First-principles data

## Sc-doped layered hexagonal GaN (29.2% of cation sites, layers held flat), stress-free, one quasi-random Ga34Sc14N48 cell
r²SCAN+rVV10 results
cell volume normalized per cation site: 23.23 Å3
ratio of lattice constants c/a: 1.326

## Sc-doped layered hexagonal AlN (16.7% of cation sites, layers held flat), clamped to the wurtzite phase's (0001) plane at +1% biaxial strain, one quasi-random Al40Sc8N48 cell
r²SCAN+rVV10 results
cell volume normalized per cation site: 19.64 Å3
ratio of lattice constants c/a: 1.369
in-plane film stress, averaged over the two in-plane directions (tensile > 0): -23.7 GPa

## ZrO₂ (Pca2₁) doped with Ti at 25% of the cation sublattice, stress-free, one quasi-random Zr24Ti8O64 cell
r²SCAN+rVV10 results
cell volume normalized per cation site: 33.28 Å3
mean polar shift of the anions from ideal fluorite positions: 0.191 Å

## Ge-substituted wurtzite GaN (cation-site fraction 12.5%) with compensating cation vacancies (cation-site fraction 4.17%), stress-free, one quasi-random Ga40Ge6N48 cell
r²SCAN+rVV10 results
cell volume normalized per cation site: 22.49 Å3
ratio of lattice constants c/a: 1.626
mean wurtzite u value: 0.3772